First-principles data

formula & symmetry & method & result \\
\hline
trigonal La$_{2}$O$_{2}$Se (lanthanum oxyselenide) & No. 164 & r2SCAN meta-GGA & electronic dielectric constant 5.16; ionic dielectric constant 10.9; index of refraction (n) 2.27; optical anisotropy Δn 0.032; electronic zero-frequency reflectivity R(0) 0.151; electronic polarizability volume 14.4 Å³ per formula unit \\
hexagonal Ba$_{3}$ZnTiWO$_{9}$ & No. 186 & r2SCAN meta-GGA & u$_{rms}$,∥c(W, 298 K) 0.061 Å; rms displacement of W perpendicular to c at 298 K 0.068 Å; u$_{rms}$,∥c(O, 298 K) 0.095 Å; rms displacement of O perpendicular to c at 298 K 0.094 Å \\